DFT results

tetragonal Hf₂NiPdGe₂ (P-4m2) | r2SCAN meta-GGA | net magnetic moment μ: 0.00 μ_B/atom
orthorhombic WRe₃Co (Amm2) | r2SCAN meta-GGA | net magnetic moment μ: 0.00 μ_B/atom